{"compound": "ordered Mg0.25Zn0.75Se", "space_group": "P-43m, #215", "system": "nitrogen incorporated on the selenium sublattice, atomically ordered alloy", "method": "DD-RSH-CAM", "N–Se nearest-neighbour bond length for charge +2 [Å]": 1.82, "N displacement from the ideal lattice site, charge state +2 [Å]": 1.23, "N–Se nearest-neighbour bond length for charge +1 [Å]": 1.97, "N displacement from the ideal lattice site, charge state +1 [Å]": 1.16, "N–Zn nearest-neighbour bond length for charge 0 [Å]": 1.95, "N displacement from the ideal lattice site, charge state 0 [Å]": 0.54}